Computed values

At the rigid-ion Morse (force field) level, BaAl2Ti2O8 [P-3, trigonal] shows a shear modulus (Hill average) of 30.72 GPa, a Young's modulus (Hill average) of 79.76 GPa, an elastic constant C11 of 126.4 GPa, an elastic constant C12 of 56.90 GPa, an elastic constant C13 of 35.77 GPa and an elastic constant C33 of 95.01 GPa.
At the HSE06 level, Ga substituting for Rh in Rh3Se8 [R-3] (1 in 9) shows a density of states within about 0.4 eV of the Fermi level of 0.277 states/eV per atom.
At the PBEsol level, a neutral O interstitial in Hf6GaBi2 [P-62m] (27-atom cell) shows a density of states within about 0.4 eV of the Fermi level of 0.444 states/eV per atom.
At the MACE-MPA-0+D3(BJ) (machine-learned potential) level, ZnHg2Te3 [Cmc2_1, orthorhombic] shows a bulk modulus of 43 GPa.
According to optPBE-vdW, Ta5Cr [Cmmm, orthorhombic] has a density of states within about 0.4 eV of the Fermi level of 1.185 states/eV per atom.
According to HSE06, a neutral vacancy on the As sublattice (V_As) (site 3 of 5) in In2Ga4PAs5 [Cm, monoclinic] (36-atom cell) has a computed widest gap near the Fermi level of 0.882 eV and a computed gap between filled and empty levels of 0.000 eV.
According to r²SCAN, a Pb atom occupying an Ag lattice site (Pb_Ag) in Ag2SiTe3 [Cm, monoclinic] (1 in 12) has a lattice constant a of 7.719 Å, a lattice constant b of 13.11 Å, a lattice constant c of 7.355 Å, a mean distance from the doped site to its 4 nearest neighbours of 3.160 Å and a change in volume per atom of 1.545 %.
At the r²SCAN level, a neutral vacancy on the Pd sublattice (V_Pd) in PtPdNi4 [F-43m, cubic] (24-atom cell) (remark: doubtful) shows a density of states within about 0.4 eV of the Fermi level of 1.135 states/eV per atom and a net spin moment of the cell of 15.28 μB.
Measurements on UOS (P4/nmm) find an ordered moment of 1.9 μB (for U, 4.2 K). According to SCAN+rVV10, UOS [P4/nmm, tetragonal] has a largest spin moment on one atom of 2.053 μB.
At the r²SCAN level, Re substituting for Si in SrSiO3 [Pm-3m] (1 in 8) shows a net spin moment of the cell of 3 μB.
According to HSE06, CaMg3La2Pt4 [C222, orthorhombic] has a computed band gap of 0.00 eV.
At the PBEsol level, NaHf2ZrO6 [Cm] shows a volume of 12.5 Å³/atom.